* W (Im-3m), Ru impurity on the (110) surface, unreconstructed, with the step along [1-11], on the vicinal (5 4 -1) surface with terraces 11.6 Å wide, one Ru per 8.2 Å of step: GGA-PBEsol (remark: the same calculation in r2SCAN+rVV10 missed its lab check) step binding energy (most stable step site vs. most stable terrace site, positive if the step is favored) 0.36 eV, shift in step-edge energy per unit length for terrace-to-step transfer of ruthenium -44 meV/Å, log10 of the step-to-terrace site occupancy ratio (most stable site of each, dilute Boltzmann estimate at 25 °C) 6.1, log10 of the step-to-terrace site occupancy ratio (most stable site of each, dilute Boltzmann estimate at 200 °C) 3.8, log10 of the step-to-terrace site occupancy ratio (most stable site of each, dilute Boltzmann estimate at 400 °C) 2.7
* Rh (Fm-3m), Si impurity on the (111) surface, unreconstructed, with the B step (close-packed, with a triangular microfacet), on the vicinal (332) surface with terraces 12.3 Å wide, one Si per 8.0 Å of step: GGA-PBEsol (remark: the same calculation in r2SCAN+rVV10 missed its lab check) step binding energy (most stable step site vs. most stable terrace site, positive if the step is favored) 0.42 eV, shift in step-edge energy per unit length for terrace-to-step transfer of silicon -52 meV/Å, log10 of the step-to-terrace site occupancy ratio (most stable site of each, dilute Boltzmann estimate at 25 °C) 7.0, log10 of the step-to-terrace site occupancy ratio (most stable site of each, dilute Boltzmann estimate at 200 °C) 4.4, log10 of the step-to-terrace site occupancy ratio (most stable site of each, dilute Boltzmann estimate at 400 °C) 3.1
* Ru (P63/mmc), Co impurity on the (0001) surface, unreconstructed, with the A step (close-packed, with a square microfacet), on the vicinal (01-19) surface with terraces 10.5 Å wide on average, between A and B steps in turn, one Co per 8.1 Å of step: GGA-PBEsol (remark: the same calculation in r2SCAN+rVV10 missed its lab check) step binding energy (most stable step site vs. most stable terrace site, positive if the step is favored) 0.27 eV, shift in step-edge energy per unit length for terrace-to-step transfer of cobalt -33 meV/Å, log10 of the step-to-terrace site occupancy ratio (most stable site of each, dilute Boltzmann estimate at 25 °C) 4.5, log10 of the step-to-terrace site occupancy ratio (most stable site of each, dilute Boltzmann estimate at 200 °C) 2.9, log10 of the step-to-terrace site occupancy ratio (most stable site of each, dilute Boltzmann estimate at 400 °C) 2.0
* Cu (Fm-3m), atomic silicon adsorbed on the (100) surface, unreconstructed, with the step along [011], on the vicinal (9 -1 1) surface with terraces 11.4 Å wide, one Si per 7.6 Å of step: RPBE on rescaled PBEsol geometries (remark: the same calculation in r2SCAN+rVV10 missed its lab check) step binding energy (most stable step site vs. most stable terrace site, positive if the step is favored) 0.29 eV, shift in step-edge energy per unit length for terrace-to-step transfer of silicon -37 meV/Å, log10 of the step-to-terrace site occupancy ratio (most stable site of each, dilute Boltzmann estimate at 25 °C) 4.9, log10 of the step-to-terrace site occupancy ratio (most stable site of each, dilute Boltzmann estimate at 200 °C) 3.1, log10 of the step-to-terrace site occupancy ratio (most stable site of each, dilute Boltzmann estimate at 400 °C) 2.2